Simulation summary

At the r2SCAN+U level, titanium vanadium oxide (Ti$_{2}$VO$_{6}$) (space group P4$_{2}$/mnm) shows a theoretical band-gap energy of 1.29 eV.